Simulation summary

[HSE06 on r2SCAN geometries] amorphous 2:1:1 indium-gallium-zinc oxide, O atom (bonded to 1 In, 2 Ga and 1 Zn; 2.53 Å from the defect) at interstitial H (charge -1; as a hydroxyl; nearest metals Zn at 2.5 Å, Zn at 2.6 Å, In at 2.6 Å, In at 2.8 Å and Ga at 2.8 Å) (remark: such values missed their lab check; a learned potential made the glass; metals trap two of the electrons, and in HSE06 such forms are almost never as stable as charge +1; includes a lasting rearrangement of the glass; the sign means little, as η is near 1): quadrupole coupling C_Q of ¹⁷O = 3.80 MHz
[RPBE] Lu adatom on the Si-terminated (110) surface of CrB-type LuSi, ideal cut, lowest-energy termination (remark: the same calculation in r2SCAN missed its lab check on pure metals' adatoms; uses lower magnetic states in which it wasn't relaxed): migration barrier (along [001]) = 1.03 eV, activation energy of diffusion, formation plus migration (along [001], stoichiometric crystal at 300 °C) = 1.32 eV, migration barrier (across [001]) = 1.32 eV, activation energy of diffusion, formation plus migration (across [001], stoichiometric crystal at 300 °C) = 1.61 eV
[r2SCAN+rVV10] amorphous SiBCN with 8% H (modelled as Si28B24N54C8H10), reaction Si-N + H2 → Si-H + H-N of one molecule with one Si-N bond, at one 1.82 Å bond picked for a low transition state, with the attacked Si bonded to 4 N, and the leaving N to 1 B and 2 Si at angles of 78° and 136° to the bond, before the molecule comes (remark: the glass is a bond-switching model): Bader charge of the attacked Si = 3.07 e, Bader charge of the leaving N = -2.29 e
[r2SCAN+rVV10] hydroxylated alpha-Al2O3 (0001) carrying 15.3 × 10¹⁴ bridging OH/cm², band of the Al-O stretch of OH bonded to two Al (mixed with the bend of OH bonded to two Al; motion of the slab's own bonds; 5 modes per cell) at the reacting site before the step O-H* + O-HfCl3* → (O)2HfCl2* + HCl (earlier: HfCl4 binds at O-H and loses Cl as HCl), 1.4 nm² cell: mean length of the stretching bonds = 1.803 Å, Cartesian force constant between the bond's two atoms (along the bond) = 11.8 eV/Å²
[r2SCAN+rVV10] a single Cu adatom on monolayer WSe2 (remark: this method missed its lab check on barriers): hopping diffusion barrier in the easiest direction = 0.242 eV
[transition-state theory on optB88-vdW//r2SCAN+rVV10] amorphous TiO2 with 4.1 OH/nm², reaction O-[C6H11]* + Hf(NMe2)4 → O-Hf(NMe2)3* + [C6H11]NMe2 (Hf(NMe2)4 = tetrakis(dimethylamido)hafnium) at a full inhibitor layer of 3-hexyne (bound by hexyne + H* → C6H11*; 2.7 per nm²), less one molecule per cell,, 1.46 nm² cell, gas at 10 Pa (remark: not checked against measurements; one patch of a glass that a learned potential made; with estimated vibrations): log10 of the net rate per site in s⁻¹, ignoring competing reactions (150 °C) = -0.1, log10 of the net rate per site in s⁻¹, ignoring competing reactions (250 °C) = -1.2, log10 of the net rate per site in s⁻¹, ignoring competing reactions (350 °C) = -1.9
[r2SCAN+rVV10] amorphous HfF4, reaction Hf* + 4 F* + 2 Hhfac(g) → Hf vacancy + HfF2(hfac)2(g) + 2 HF(g) at a top Hf atom (originally bonded to 6 F), 1.39 nm² cell (remark: this method missed its lab check on which materials etch; one site of one small amorphous model): overall reaction energy per atom removed = 2.47 eV
[LAK ΔSCF on r2SCAN geometries] amorphous InGaZnO4, Ga atom (with a share of the trapped electrons; neighbours O at 1.84, 1.88 and 1.96 Å; nearest metal Zn at 2.66 Å; 1.52 Å from the defect) at an O vacancy (charge 0; the missing O was bonded to 1 In, 1 Ga and 2 Zn; nearest metals Ga at 1.5 Å, Zn at 1.7 Å, In at 2.3 Å, Zn at 2.6 Å and Zn at 3.3 Å) (remark: not checked against measurements; a learned potential made the glass): core-level Ga 2p binding-energy shift (relative to its element's mean in the defect-free film) = -0.71 eV
[r2SCAN+rVV10] m-HfO2 (space group P21/c) with substitutional Al at 6.25% and Sc at 6.25% of cation sites plus charge-compensating vacancies at 3.12% of O sites, stress-free, one quasi-random Hf28Al2Sc2O62 cell: effective coordination number of Al = 5.3, mean bond length of Al = 1.916 Å, effective coordination number of Hf = 6.5, mean bond length of Hf = 2.115 Å, effective coordination number of Sc = 6.6, mean bond length of Sc = 2.149 Å
[PBEsol ΔSCF on r2SCAN+rVV10 geometries] amorphous SiO2 with 4.1 OH groups/nm², C atom (in C4H10OSi; bonded to 2 H, C and Si) of the adsorbed product of the step O-H* + O-Si(nPr)(OMe)2* → (O)2Si(nPr)(OMe)* + MeOH (earlier: Si(nPr)(OMe)3 binds at O-H and loses OMe as MeOH), coverage 0.69 per nm² (remark: its lab check passed, but had no case like this; one small patch, and a learned potential made the glass; the surface is metastable, as it has a lower form; the product may have lower forms): core-level C 1s binding energy (from the vacuum level of the adsorbate-free surface, calibrated to one measured line) = 290.28 eV
[DFT (r2SCAN)] zinc-blende AsGa (F-43m), Ir_i, net spin 1 μB at charge 0 and 0 μB at charge -1 (remark: such values missed their lab check): relaxation energy (charge 0, from the geometry of charge -1) = 0.17 eV, Huang Rhys factor (charge 0, from the geometry of charge -1) = 17, effective phonon energy (charge 0, along the 0/-1 configuration coordinate) = 9 meV, relaxation energy (charge -1, from the geometry of charge 0) = 0.27 eV, Huang Rhys factor (charge -1, from the geometry of charge 0) = 25, effective phonon energy (charge -1, along the 0/-1 configuration coordinate) = 11 meV
[DFT (r2SCAN)] indium zinc oxide (amorphous, 5 In per 1 Zn), 11 O atoms (those within 4 Å of the defect) at an O vacancy (charge +2; the missing O was bonded to 2 In and 1 Zn; nearest metals In at 1.9 Å, Zn at 2.0 Å, In at 2.2 Å, In at 3.0 Å and In at 3.2 Å) (remark: not checked against measurements; a learned potential made the glass; the structure isn't a minimum in HSE06; without the cell's charged background, about 0.2 eV higher per unit of positive charge): mean initial-state O 1s binding-energy shift (relative to the same atoms without the defect) = 0.13 eV